r2SCAN meta-GGA predicts that SrCaSn (space group Pnma) has a m_e* of 0.26 m_e.
r2SCAN meta-GGA predicts that Ga2AsSeCl (space group Pmn21, No. 31) has an electron DOS mass of 0.23 m_e, a minimum directional electron effective mass of 0.15 m_e, a maximum directional electron effective mass of 0.36 m_e, an energy separation to the next conduction band at the CBM of 0.68 eV, a hole DOS mass of 1.01 m_e and a hole effective mass in the lightest direction of 0.13 m_e.
r2SCAN meta-GGA gives Mg2P2Se6 (space group R-3, No. 148) an electron DOS mass of 3.08 m_e, a minimum directional electron effective mass of 0.46 m_e, an energy separation to the next conduction band at the CBM of 0.11 eV, a hole DOS mass of 4.10 m_e, a hole effective mass in the lightest direction of 0.69 m_e and a VB1–VB2 splitting at the VBM of 0.44 eV.
r2SCAN meta-GGA gives Ti2MoIr (space group Fm-3m) a ρ(300 K) of 19 uOhm cm.
HSE06 hybrid DFT predicts that SnCdCs2F6 (space group Fm-3m, No. 225) has a theoretical band-gap energy of 4.1 eV.
DFT (PBE) gives Cu2Li3Na2Ge2 (space group P-3m1, No. 164) a formation energy from the elements of -0.2 eV/atom.
r2SCAN meta-GGA gives LiScIrSn (space group F-43m) a formation energy from the elements of -0.8 eV/atom.
r2SCAN+rVV10 gives LiSbS2 (space group C2/c) a calculated density of 3.81 g/cm³, an energy above the lowest-energy combination of other phases of 10 meV per atom and a crystal binding energy relative to isolated atoms of 3.43 eV/atom.
r2SCAN+rVV10 predicts that PdHgCl6 (space group P-31c, No. 163) has an average volume per atom of 23 Å³ per atom.
r2SCAN meta-GGA predicts that cubic YH3 has a total magnetic moment per atom of 0.0 μB/atom.
phonons alone in r2SCAN, at 300 K predicts that ReNb3 (space group P4/mmm, No. 123) has a r2SCAN electron mean free path at 300 K of 13.0 nm.
r2SCAN meta-GGA predicts that Cr3GaS6 (space group R3, No. 146) has a maximum atomic magnetic moment μ_max of 2.77 μB, a μ_0M_s of 0.60 T and a min(E_non-FM) − E_FM of 20 meV per magnetic atom.